* pyridine adsorbed on β-Si3N4(0001) with 6.0 F and 6.0 NH per nm², coverage 0.67 per nm², intact: RPBE-D3//r2SCAN+rVV10 (remark: not checked against measurements) E_ad (negative values indicate attraction to the surface) -0.47 eV
* RuCpEt(CO)2 adsorbed on 4H-SiC(0001), with one OH on each top Si atom, not dissociated, surface concentration 1.02E14 cm-2: r2SCAN+rVV10 (remark: not checked against measurements; an idealized termination) E_ad (negative values indicate attraction to the surface) -0.64 eV